Calculated properties

At the r2SCAN+rVV10 level, an unsupported (001) nanosheet comprising 6 cationic layers of orthorhombic Pca21-ZrO2 (P ∥ c, 1×2 lateral cell, 2 OH⁻ on the positive end and 2 H⁺ on the negative end, 1 Zr replaced by Nb and 1 O replaced by N per 53 Å² cell, dopants in cation layer 1 counted from the negative face) (remark: this method missed its lab check) shows a segregation energy from the film's middle (negative if favorable) of -1.234 eV per Nb.